| compound | space group | system | theory | calculated absolute difference between the G0W0 band gap and 2.3 eV [eV] |
|---|---|---|---|---|
| SrGeO3 | Pm-3m, No. 221 | start: r²SCAN | derived from G₀W₀@r2SCAN | 0.29 |